Simulation summary

FeMn$_2$Ni (P4/mmm)
functional: MEAM (force field)
C$_{11}$: 146.6 GPa
C$_{12}$: 171.8 GPa
C$_{13}$: 138.2 GPa
C$_{33}$: 193.0 GPa
C$_{44}$: 100.7 GPa

ClPbSb (P3m1)
functional: PBEsol
remark: doubtful: the cell is unstable against strain in DFT
C$_{11}$: 25.98 GPa
C$_{12}$: 47.95 GPa
C$_{13}$: 24.21 GPa
C$_{33}$: 30.19 GPa
C$_{44}$: -12.15 GPa

Au$_4$Cu$_2$In$_3$Pd$_3$ (P3m1)
functional: MACE-MPA-0 (machine-learned potential)
C$_{11}$: 70.61 GPa
C$_{12}$: 88.30 GPa
C$_{13}$: 69.89 GPa
C$_{33}$: 117.6 GPa
C$_{44}$: 24.51 GPa

O$_2$SnZn (R3m)
functional: PBE
C$_{11}$: 97.91 GPa
C$_{12}$: 85.62 GPa
C$_{13}$: 40.48 GPa
C$_{33}$: 116.9 GPa
C$_{44}$: -28.50 GPa

magnesium arsenide (Mg$_3$As$_2$) (P$\bar{3}$m1), cell parameters taken from Mg$_3$Sb$_2$
functional: PBEsol
C$_{11}$: 48.06 GPa
C$_{12}$: 14.65 GPa
C$_{13}$: 3.10 GPa
C$_{33}$: 45.70 GPa
C$_{44}$: 0.21 GPa

Pt (Fm-3m)
functional: GFN1-xTB (tight binding)
C$_{11}$: 198.0 GPa
C$_{12}$: 188.0 GPa
C$_{44}$: -15.75 GPa
experiment: C11 = 346.7 GPa (single crystal, 300 K), C12 = 251 GPa (cubic, single crystal, 298 K), C44 = 77 GPa (fcc)

BiLi$_5$O (F$\bar{4}$3m)
functional: MACE-MPA-0 (machine-learned potential)
C$_{11}$: 51.21 GPa
C$_{12}$: 11.30 GPa
C$_{44}$: -6.41 GPa

AuCl (Fm-3m)
functional: SevenNet-0 (machine-learned potential)
remark: doubtful: the cell is unstable against strain in DFT
C$_{11}$: -5.70 GPa
C$_{12}$: 57.05 GPa
C$_{44}$: -7.19 GPa